First-principles data

SnInNi<sub>2</sub> (Pmm2, #25), point defect Cu<sub>Ni</sub> (site 1 of 4), sublattice concentration 1/12 by DFT (PBEsol) (remark: doubtful: the average over energy may be far from the value at the Fermi level itself, and can even change the other way) → N(E) within ~0.4 eV of E<sub>F</sub> 0.502 states/eV per atom
Zr<sub>2</sub>Hf<sub>2</sub>SiC<sub>2</sub> (Cmcm, #63) by DFT (r2SCAN) → calculated bandgap energy 0.0 eV
Ga<sub>4</sub>PdSc<sub>5</sub> (P4/mmm, #123), (110) surface plane, 7.0 Å thick film by DFT (PBEsol) → surface formation energy 1.4 J/m²
A15 Nb<sub>3</sub>Ge (Pm-3n, #223), point defect Li<sub>Nb</sub>, sublattice concentration 1/24 by DFT (PBEsol) → substitutional energy 0.7 eV
Hf4RhPd3 (Pm), Ni substituting for Pd (site 2 of 3), 1 in 12 by r2SCAN+rVV10 (remark: doubtful: it includes the strain energy of another functional's geometry) → substitutional energy 0.5 eV
VMoSr<sub>4</sub>O<sub>8</sub> (Cmmm, #65), point defect Sr<sub>i</sub><sup>×</sup>, calculated in a cell of 28 atoms by v2-sregTM → N(E) within ~0.4 eV of E<sub>F</sub> 0.251 states/eV per atom, spin polarization ratio near the Fermi energy 63.62 %, total magnetization of the cell 7.271 μ_B, highest spin moment of any atom 1.569 μ_B
Al<sub>4</sub>PtNiCo<sub>4</sub>Ir<sub>2</sub>Ti<sub>4</sub> (I-42m, #121) by PET-OMat-S (machine-learned potential) → VRH shear modulus G 56.50 GPa, Hill Young's modulus E<sub>H</sub> 153.2 GPa, highest phonon frequency at q = 0 for the cell used in the calculation 365.0 cm^-1, ΔE<sub>mix</sub> vs. P-4m2 Ti<sub>2</sub>IrCo<sub>2</sub>PtAl<sub>2</sub> and P-4m2 Ti<sub>2</sub>IrCo<sub>2</sub>NiAl<sub>2</sub> 2.508 meV atom⁻¹, ν<sub>H</sub> 0.355, aggregate compressional wave velocity V<sub>P</sub> 5.280 km/s
ZnNi<sub>4</sub> (R-3m, #166), point defect V<sub>Zn</sub><sup>×</sup>, calculated in a cell of 35 atoms by DFT (r2SCAN) → N(E) within ~0.4 eV of E<sub>F</sub> 1.035 states/eV per atom, spin polarization ratio near the Fermi energy -65.35 %, total magnetization of the cell 17.38 μ_B, highest spin moment of any atom 0.801 μ_B
TiZrN (C2/m, #12), (010) surface plane, 7.9 Å thick film by hybrid DFT (HSE06) → calculated bandgap energy 0.0 eV
Ti4GaN2 (Cmcm), O substituting for N, 12.5% O by hybrid DFT (HSE06) → N(E) within ~0.4 eV of E<sub>F</sub> 0.334 states/eV per atom
Zr<sub>4</sub>HfC<sub>4</sub> (I4/m, #87) by DFT (PBEsol) → volume per atom 14 Å^3/atom
GaTi<sub>2</sub>N (P6<sub>3</sub>/mmc, #194), point defect Ta<sub>Ti</sub>, sublattice concentration 1/16 by DFT (r2SCAN) → unit-cell parameter a 2.999 angstrom, lattice parameter c 13.30 angstrom, mean distance between the dopant and its 3 nearest neighbours 2.135 angstrom, lattice volume change on a per-atom basis 0.421 %
Cu2CdSiSe4 (Aem2) by DFT (PBEsol) → N(E) within ~0.4 eV of E<sub>F</sub> 0.259 states/eV per atom
V4CrCo (P4/mmm) by r2SCAN+rVV10 → N(E) within ~0.4 eV of E<sub>F</sub> 0.983 states/eV per atom
hexagonal ZrO, point defect H<sub>O</sub>, sublattice concentration 1/18 by DFT (r2SCAN) → unit-cell parameter a 5.279 angstrom, lattice parameter c 3.199 angstrom, mean distance between the dopant and its 5 nearest neighbours 2.255 angstrom, lattice volume change on a per-atom basis -0.025 %
Sn<sub>2</sub>ZrS<sub>2</sub>Se<sub>4</sub> (C2/m, #12), isolated sheet, 2-layer-thick film by r2SCAN+D3(BJ) → E<sub>vac</sub> − E<sub>VBM</sub> 6.2 eV
Te<sub>2</sub>AsPS (C2/m, #12) by r2SCAN+D3(BJ) (remark: doubtful: the cell and its end members may not have kept one structure) → ΔE<sub>mix</sub> vs. R-3m Te<sub>2</sub>As<sub>2</sub>S and R-3m Te<sub>2</sub>P<sub>2</sub>S 8.427 meV atom⁻¹
CrTi<sub>5</sub>C<sub>2</sub>N<sub>4</sub> (P1, #1), point defect V<sub>C</sub><sup>×</sup> (next to 2 Cr and 4 Ti), 24 atoms per supercell, pure elements as reference by PET-OMat-S (machine-learned potential) → defect formation enthalpy ΔH<sub>f</sub> 0.5 eV
GaCuAuSc (F-43m, #216), (110) surface plane, 6.7 Å thick film by hybrid DFT (HSE06) → N(E) within ~0.2 eV of E<sub>F</sub> 0.361 states/eV per atom
Co<sub>2</sub>Ti<sub>2</sub>Y (I4/mmm, #139), point defect Cu<sub>Co</sub>, sublattice concentration 1/10 by hybrid DFT (HSE06) → N(E) within ~0.4 eV of E<sub>F</sub> 0.596 states/eV per atom
Mo<sub>2</sub>WO<sub>6</sub> (P4<sub>2</sub>/mnm, #136), (100) surface plane, 4.9 Å thick film by HSE03 → WF 4.9 eV
Mn<sub>4</sub>Pd<sub>3</sub>Co<sub>2</sub> (C2/m, #12) by optB88-vdW → magnetic moment per atom 1.8 μB per atom
Pb3O4 (P42/mbc), Ir substituting for Pb (6-fold site), 1 in 12 by DFT (r2SCAN) → total magnetization of the cell 1 μ_B, highest spin moment of any atom 0.525 μ_B
ordered WSe<sub>0.5</sub>Te<sub>1.5</sub> (P2/m, #10) by r2SCAN+rVV10 → average interlayer spacing 7.015 angstrom